DFT results

A free-standing 2D crystal of tetragonal ruthenium monosulfide (P4/nmm, tetragonal) (layer count 1) was studied in LDA, where its work function equals 4.96 eV. A (11-20)-oriented surface of rhombohedral GaRhSr2 (R3m, rhombohedral) (film thickness 6.4 Å) was studied in vdW-DF-cx, where its work function equals 2.09 eV. A (110)-oriented surface of tetragonal Ag2ScZn (P4mm, tetragonal) (film thickness 9.4 Å) was studied in HSE06, where its work function equals 3.86 eV. Within MS0, a (100)-oriented surface of tetragonal InRh3 (I4/mmm, tetragonal) (film thickness 7.9 Å) is found to have a work function of 4.78 eV.